Simulation summary

| Formula | Symmetry | Theory | Remark | Result |
|---|---|---|---|---|
| Mg3NbO5 | P1 | r²SCAN | - | energy above competing phases 52 meV/atom; cohesive energy 5.75 eV/atom |
| Mg2O(CN2) | C2/m | r2SCAN+rVV10 | - | energy above competing phases 35 meV/atom; cohesive energy 5.47 eV/atom |
| tetragonal Sr$_2$Mo$_2$O$_5$ | I4/mmm, tetragonal | r²SCAN | - | energy above competing phases 68 meV/atom; cohesive energy 5.69 eV/atom; states at Fermi level 0.33 per eV per atom |
| tetragonal YCoGe | P4/nmm, tetragonal | r²SCAN | - | energy above competing phases 7 meV/atom; states at Fermi level 0.32 per eV per atom |
| triclinic Fe$_2$(S$_2$)(SO$_4$)$_2$·22H$_2$O | P$\bar{1}$, triclinic | r2SCAN+rVV10 | - | energy above competing phases 25 meV/atom |
| Ru4C | P-3m1 | r²SCAN | - | energy above competing phases 78 meV/atom |
| monoclinic Fe$_3$Pt$_8$Al | C2/m, monoclinic | r²SCAN | - | energy above competing phases 24 meV/atom; states at Fermi level 0.53 per eV per atom |
| triclinic Sn$_2$(PO$_4$)F | P$\bar{1}$, triclinic | r2SCAN+rVV10 | - | energy above competing phases 0 meV/atom |
| YCoMnF7 | P21/c | r2SCAN+U | - | energy above competing phases 12 meV/atom |
| rhombohedral LuZrO$_3$F | R$\bar{3}$m, rhombohedral | r²SCAN | - | energy above competing phases 49 meV/atom |
| monoclinic AgPtAuO$_2$ | P2/m, monoclinic | r²SCAN | - | energy above competing phases 40 meV/atom; states at Fermi level 0.28 per eV per atom |
| trigonal Al$_7$C | P3, trigonal | r²SCAN | - | energy above competing phases 57 meV/atom |
| filled skutterudite KFe$_4$Sb$_{12}$ | - | r²SCAN | with spin-orbit coupling | energy above competing phases 41 meV/atom |
| orthorhombic Co$_6$B | Cmcm, orthorhombic | r²SCAN | - | energy above competing phases 23 meV/atom; cohesive energy 4.99 eV/atom; states at Fermi level 0.79 per eV per atom |
| ε-Fe$_2$N | - | r²SCAN | - | energy above competing phases 108 meV/atom; states at Fermi level 0.47 per eV per atom |
| trigonal HgP$_2$ | P$\bar{3}$m1, trigonal | r2SCAN+rVV10 | with spin-orbit coupling | energy above competing phases 60 meV/atom |
| triclinic Li$_2$Mn(CO$_3$)$_2$(O$_2$) | P$\bar{1}$, triclinic | r2SCAN+U | - | energy above competing phases 78 meV/atom |
| triclinic Ni$_3$SnO$_5$ | P$\bar{1}$, triclinic | r2SCAN+U+rVV10 | - | energy above competing phases 38 meV/atom |
| monoclinic NiTi$_2$NbN$_5$ | C2/m, monoclinic | r²SCAN | - | energy above competing phases 91 meV/atom; states at Fermi level 0.03 per eV per atom |
| Lu2In3P5 | P3m1 | r2SCAN+rVV10 | - | energy above competing phases 45 meV/atom |
| monoclinic InGe$_3$N$_5$ | P2$_1$, monoclinic | r²SCAN | - | energy above competing phases 120 meV/atom; cohesive energy 4.25 eV/atom |
| monoclinic Ba$_2$GaO$_3$ | P2$_1$, monoclinic | r²SCAN | - | energy above competing phases 75 meV/atom; cohesive energy 5.04 eV/atom |
| orthorhombic (ClO$_2$F)(ClO$_3$F) | P2$_1$2$_1$2$_1$, orthorhombic | r2SCAN+rVV10 | - | energy above competing phases 46 meV/atom |
| PdB | P1 | r²SCAN | - | energy above competing phases 73 meV/atom; cohesive energy 5.28 eV/atom; states at Fermi level 0.24 per eV per atom |